| formula | system | functional | average Si-C bond distance [Å] | shortest intermolecular d(C···H) [Å] | nearest H–H distance between neighbouring molecules [Å] | nearest C–C distance between neighbouring molecules [Å] |
|---|---|---|---|---|---|---|
| solid C12H24Si3 (SMILES C[Si](C)(C)C#C[Si](C)(C)C#C[Si](C)(C)C) | molecular crystal, space group Fdd2, 2 formula units per primitive cell | rev-vdW-DF2 | 1.864 | 2.70 | 2.41 | 3.56 |